DFT results

At the r2SCAN+rVV10 level, a gain peak (mostly the N-H stretch of NH bonded to two Si) in the infrared difference spectrum (after less before, reacting groups only, field normal to the surface, 20 cm-1 line width) of the step N-H* + HfCl4 → N-HfCl3* + HCl on β-Si3N4(0001) (NH2: 6.0 nm⁻², NH: 6.0 nm⁻²) (simulation cell of 1.5 nm²) (remark: not checked against measurements; the product may have lower forms) shows an infrared intensity gained (per cell, as that of one line of the same height) of 2.4 km/mol.
At the r2SCAN+rVV10 level, a gain peak (mostly the antisymmetric C-H stretch of CH3 bonded to C) in the infrared difference spectrum (after less before, reacting groups only, field normal to the surface, 20 cm-1 line width) of the step O-HfCl3* + tBuOH → O-HfCl2(OtBu)* + HCl (earlier: HfCl4 binds at O-H and loses Cl as HCl) on (101) surface of α-cristobalite SiO2 with 4.9 Q³ silanols/nm² (simulation cell of 1.6 nm²) (remark: not checked against measurements; the product may have lower forms) shows an infrared intensity gained (per cell, as that of one line of the same height) of 18 km/mol.
According to r2SCAN+rVV10, a gain peak (mostly the C-C stretch of CH bonded to two C and Ru) in the infrared difference spectrum (after less before, reacting groups only, field normal to the surface, 20 cm-1 line width) of the step RuCp2 → Ru(C5H5)* + C5H5* on bare Cu(111) (0.9 nm² cell) (remark: not checked against measurements; the product may have lower forms) has an infrared intensity gained (per cell, as that of one line of the same height) of 9.3 km/mol.
According to r2SCAN+rVV10, a gain peak (mostly the symmetric C-H stretch of CH3 bonded to N) in the infrared difference spectrum (after less before, reacting groups only, field normal to the surface, 20 cm-1 line width) of the step NMe2* → NMe* + CH3* (earlier: NMe2 is adsorbed alone) on bare Mo(110) (1.1 nm² cell) (remark: not checked against measurements; the product may have lower forms) has an infrared intensity gained (per cell, as that of one line of the same height) of 4.9 km/mol.